Q: What does DFT-LDA give for a two-dimensional (2D) nanosheet of rhombohedral CrCl3 (1 layer)?
A: The ionisation energy is 6.66 eV.

Q: What does SevenNet-0+D3(BJ) (machine-learned potential) give for ordered Bi2Sn0.5Si0.5O5 in Cm, monoclinic?
A: The B0 is 61 GPa.

Q: What does HSE03 give for TiWN2 in P3m1?
A: The density of states N(E) averaged over approximately EF ± 0.4 eV is 0.490 states/eV per atom.

Task: estimate the r2SCAN meta-GGA result for an In_Al center (next to 3 Al and 5 Au) in Sr2Au5Al5 in Pmmm, orthorhombic (1 in 10).
Answer: length of lattice vector a 4.368 Å, unit-cell parameter b 5.618 Å, unit cell dimension c 9.978 Å, average nearest-neighbor distance at the 8-coordinate dopant site 2.875 Å and volume change per atom 1.793 %

Task: estimate the HSE06 hybrid DFT result for the (100) surface of MoIr5 in C2/m (12.2 Å film).
Answer: density of states N(E) averaged over approximately EF ± 0.2 eV 0.711 states/eV per atom

Task: estimate the vdW-DF2 result for a Pb_Si center (4-fold site) in CaNiSi2 in C2/c, monoclinic (1 in 16) (remark: doubtful: it includes the strain energy of another functional's geometry).
Answer: ΔE_sub 1.63 eV

Q: What does r²SCAN+D3(BJ) give for a Bi_S center (site 7 of 8) in NbW3S8 in Pm, monoclinic (1 in 32)?
A: The length of lattice vector a is 6.469 Å, the unit-cell parameter b is 3.217 Å, the unit cell dimension c is 11.15 Å, the average nearest-neighbor distance at the 3-coordinate dopant site is 2.950 Å and the volume change per atom is 1.704 %.

Task: estimate the DFT-LDA result for Zr2BTe (11-20) in P6_3/mmc, hexagonal (9.0 Å film).
Answer: electron work function 3.90 eV

Task: estimate the optB88-vdW result for WRh3 in P6_3/mmc, hexagonal.
Answer: density of states N(E) averaged over approximately EF ± 0.4 eV 0.698 states/eV per atom

Q: What does HISS give for Nb5Si3 in P6_3/mcm, hexagonal?
A: The density of states N(E) averaged over approximately EF ± 0.4 eV is 0.461 states/eV per atom.

Task: estimate the PET-MAD-S 1.6 (machine-learned potential) result for La3RhAu in Cmcm, orthorhombic.
Answer: B0 46 GPa

Q: What does r2SCAN meta-GGA give for the (110) surface of CsCl-type LaAg in Pm-3m (13.3 Å film)?
A: The mean distance to the closest neighbouring atom is 3.195 Å, the distance between the top and bottom atomic planes of the slab is 10.88 Å and the min. internuclear distance is 3.151 Å.